Within RPBE//r2SCAN+rVV10, the reaction BCl3(g) → BCl2* + Cl* (dissociative adsorption) at two bonded surface atoms (bare Si and bare Si) on H/Si(110) surface, H-covered everywhere but the reaction site (1.25 nm² supercell) (remark: r2SCAN+rVV10 missed its lab check on barriers; a barrierless path may exist) is found to have an activation barrier (from the adsorbed state) of 0.13 eV, a transition-state energy (relative to the separated reactants) of 0.34 eV, a reverse barrier of 1.62 eV and an overall barrier (largest rise from any state to a later one) of 0.34 eV.
Within HSE06-D3(BJ)//r2SCAN+rVV10 with a ωB97M-V cluster correction, the etch step (*NH)2(*O)SiF + H2O(g) → (*NH)2SiF(OH) + *OH (H2O breaking the Si-O back bond; NH in place of two of the site's O neighbours) on α-cristobalite SiO2(101) surface with 4.9 single silanols/nm² (cell area 1.63 nm²) (remark: r2SCAN+rVV10 missed its lab check on barriers) is found to have an activation barrier (from the adsorbed state) of 2.05 eV, a transition-state energy (relative to the separated reactants) of 1.39 eV and a reverse barrier of 1.15 eV.